Calculated properties

| formula | space group | system | theory | remark | result |
|---|---|---|---|---|---|
| isolated Ru adatom on Mo(110) with 25% Si in the top layer | - | - | r2SCAN+rVV10 | not checked against measurements; the added element's arrangement is assumed | minimum activation energy for surface diffusion by hopping 0.969 eV; exchange diffusion barrier with a surface atom 0.841 eV |
| gas-phase dissociative electron attachment e⁻ + IrMeCl2 → IrCl2⁻ + CH3 | - | - | B2GP-PLYP-D3(BJ)//ωB97X-D3(BJ) | not checked against measurements | minimum energy thermochemically required for the reaction at 0 K -0.68 eV |
| Σ3 (112) symmetric tilt grain boundary about the [1-10] axis in CsCl-type NiAl, with Mg substituting for Ni | - | 4.98 solute atoms/nm² | PBEsol + Landauer transport | the same calculation in r2SCAN missed its lab check on pure metals' clean boundaries; the solute changed the boundary's structure; may not be converged | impurity-induced excess boundary resistance (resistance × area) 0.114 fΩ m²; RA product 0.394 fΩ m²; mean electron reflectance 29.3 %; area-normalized Landauer conductance 0.7431 ×10¹⁵ S/m² |
| amorphous-state GaF3 | - | reaction GaCl* + F* + HCl(g) → GaCl2* + HF(g) at a top Ga atom (originally bonded to 5 F), surface unit cell of 1.39 nm² | ωB97M-V//r2SCAN+rVV10 | not checked against measurements; a state may be metastable; one site of one small amorphous model | reaction energy for uptake of the ligand -0.10 eV |
| monoclinic ZrO2 | P21/c | F on O's site next to a vacancy of O, charge 0, spin 1/2, on the O site with 4 Zr at a mean 2.21 Å and the O site with 3 Zr at a mean 2.09 Å, about C1 symmetry | r2SCAN on HSE06 geometries | - | spin population summed over all F atoms 0.04 electrons; spin population summed over all O atoms 0.23 electrons; spin population summed over all Zr atoms 0.73 electrons |
| the gas-phase ion-pair formation e⁻ + MoO2FCl → MoOFCl⁺ + O⁻ + e⁻ | - | - | ωB97M-V//ωB97X-D3(BJ) | not checked against measurements; unsure, as CCSD(T) disagrees | minimum energy thermochemically required for the reaction at 0 K 13.90 eV |
| InGaZnO4 (amorphous, low density, 4.75 g/cm³) | - | Zn atom (bonded to 4 O at 1.86 to 2.08 Å), quenched sample no. 6, free of defects | r2SCAN with semicore states | such values missed their lab check; a learned potential made the glass | ⁶⁷Zn quadrupole coupling constant (C_Q) -23.4 MHz |
| Si-substituted α-PbO2-type TiO2 (1 Si_Ti per 16 f.u.) | - | relaxed to zero stress | HSE06 on r2SCAN+rVV10 geometries | the same calculation in r2SCAN+rVV10 missed its lab check; these methods wrongly put other TiO2 phases below rutile; the α-PbO2-type cell's phonons weren't tested | relative phase energy E − E(rutile) 0.9 meV per formula unit |
| L12 TaIr3 | Pm-3m | r2SCAN structure | DFT-PBEsol | - | resistivity–mean free path product, constant-λ approximation 13.1 ×10⁻¹⁶ Ω m² |
| gas-phase silylation Rh(hfac)(CO)2 + Si2H6 → Rh(SiH3)(CO)2 + SiH3OC(CF3)(CHC(CF3)(O)) | - | hfac: hexafluoroacetylacetonate | r2SCAN-D4//ωB97X-D3(BJ) | not checked against measurements | singlet TS enthalpy at 298 K with respect to the isolated reactants (step 2 of 2) 94.0 kJ mol⁻¹ |
| SiCl_ad on the Si termination of tetragonal MoSi2(112) already bearing O adatoms at an areal density of 14.5 nm⁻² | - | 1.24 nm² surface supercell | rev-vdW-DF2 | this method missed its lab check on clean surfaces; the surface itself rearranges; the layer rearranges into a higher form than its reference, and a lower one may exist; the layer has a lower arrangement that the search missed; may include a further rebuilding of the surface | energy of formation from SiH4(g), HCl(g) and H2(g) -0.46 eV; change in adsorbate binding energy from the clean surface (positive = weakened, negative = strengthened) 0.64 eV |
| amorphous HfO2 with 6.7 OH/nm² | - | reaction O-H* + HfCp(NMe2)3 → O-Hf(C5H5)(NMe2)2* + HNMe2 (HfCp(NMe2)3 = (cyclopentadienyl)tris(dimethylamido)hafnium) at a full inhibitor layer of methanesulfonic acid (bound by MeSO3H + OH* → CH3SO3* + H2O; 4.2 per nm²), 1.19 nm² surface unit cell, gas-phase pressure of 10 Pa | transition-state theory on ωB97M-V//r2SCAN+rVV10 | not checked against measurements; a higher saddle may lie on the way; an unconfirmed saddle; one patch of a glass that a learned potential made; with estimated vibrations | log10 k_fwd (k_fwd in s⁻¹, adsorbed reactant) at 250 °C -15.8 |